## Ge-H bond scission by HF in GeH(GeH$_3$)$_2$-H (a Ge model cluster) in water, 6 more waters included explicitly, 1 mol dm⁻³ etchant, proceeds directly with no adduct
ωB97M-V/SMD//B3LYP-D4 results
remark: this method missed its lab check; ωB97M-V's barriers for Ge and SiGe are far above those from measured etch rates
overall free-energy barrier ΔG‡ (25 °C, largest climb from the reactants or any earlier minimum): 136.9 kJ/mol
log10(k$_{Eyring}$/s⁻¹) per bond at 25 °C with 1 mol/L etchant: -11.2
log10 of the bimolecular Eyring rate constant per bond (L mol⁻¹ s⁻¹, 25 °C, dilute limit): -11.2

## the aqueous cleavage of the Si-O bond of Si(OH)3-OSiH3 (a cluster model of SiO2) by acid hydrolysis with H3O⁺, 3 further explicit waters, etchant at 1 mol/L, an alternative to the lowest path found, associative path
PBE0-D3(BJ)/SMD//B3LYP-D4 results
remark: this method missed its lab check; probably too high, as the hydronium must stay beside the bond
overall free-energy barrier ΔG‡ (25 °C, largest climb from the reactants or any earlier minimum): 90.3 kJ/mol

## the aqueous cleavage of the Si-N bond of SiF3-NHSiH3 (a cluster model of silicon nitride) by OH⁻, 3 further explicit waters, etchant at 1 mol/L, an alternative to the lowest path found, associative path
r2SCAN-D4/SMD//B3LYP-D4 results
remark: this method missed its lab check; ωB97M-V's Si-N barriers are far below those from measured etch rates
overall free-energy barrier ΔG‡ (25 °C, largest climb from the reactants or any earlier minimum): 53.1 kJ/mol

## splitting of SiH$_2$(OH)-Si(SiH$_3$)(GeH$_3$)$_2$ (a cluster standing in for SiGe) at its Si-Si bond by HF in water, 3 additional explicit water molecules, 1 M etchant, associative mechanism
ωB97M-V/SMD//B3LYP-D4 results
remark: this method missed its lab check
overall free-energy barrier ΔG‡ (25 °C, largest climb from the reactants or any earlier minimum): 59.5 kJ/mol
log10(k$_{Eyring}$/s⁻¹) per bond at 25 °C with 1 mol/L etchant: 2.4
log10 of the bimolecular Eyring rate constant per bond (L mol⁻¹ s⁻¹, 25 °C, dilute limit): 2.4

## aqueous-phase scission of the Si-C linkage by OH⁻ in the Si(CH$_3$)$_2$(OH)-CH$_3$ cluster representing an organosilicate low-κ dielectric, 3 more waters included explicitly, 1 mol dm⁻³ etchant, proceeds directly with no adduct
ωB97M-V/SMD//B3LYP-D4 results
remark: this method missed its lab check; B3LYP-D4 and ωB97M-V disagree, so the saddle may be misplaced
overall free-energy barrier ΔG‡ (25 °C, largest climb from the reactants or any earlier minimum): 145.1 kJ/mol
log10(k$_{Eyring}$/s⁻¹) per bond at 25 °C with 1 mol/L etchant: -12.6
log10 of the bimolecular Eyring rate constant per bond (L mol⁻¹ s⁻¹, 25 °C, dilute limit): -12.6

## cleavage of the Ge–Si bond by HF in water for the GeH$_2$(OH)-SiH$_3$ cluster model of SiGe, 3 more waters included explicitly, 1 mol dm⁻³ etchant, proceeds directly with no adduct
LC-ωPBE-D3(BJ)/SMD//B3LYP-D4 results
remark: this method missed its lab check; ωB97M-V's barriers for Ge and SiGe are far above those from measured etch rates
overall free-energy barrier ΔG‡ (25 °C, largest climb from the reactants or any earlier minimum): 158.4 kJ/mol
log10(k$_{Eyring}$/s⁻¹) per bond at 25 °C with 1 mol/L etchant: -15.0

## aqueous cleavage of the Si-N bond of Si(NH2)2(OH)-NHSiH3 (a cluster model of silicon nitride) by HO2⁻ (keeping its O-O bond), 1 M etchant, 3 more waters treated explicitly, associative channel, distinct from the lowest-lying path found
ωB97M-V/C-PCM//B3LYP-D4 results
remark: this method missed its lab check; ωB97M-V's Si-N barriers are far below those from measured etch rates
overall free-energy barrier ΔG‡ (25 °C, largest climb from the reactants or any earlier minimum): 54.7 kJ/mol

## cleavage of the Si–Ge bond by H$_3$PO$_4$ in water for the SiH$_2$(GeH$_3$)-GeH$_3$ cluster model of SiGe, 3 added explicit waters, c(etchant) = 1 mol/L, direct no-adduct path instead of the lowest path located
LC-ωPBE-D3(BJ)/SMD//B3LYP-D4 results
remark: this method missed its lab check; ωB97M-V's barriers for Ge and SiGe are far above those from measured etch rates
overall free-energy barrier ΔG‡ (25 °C, largest climb from the reactants or any earlier minimum): 127.6 kJ/mol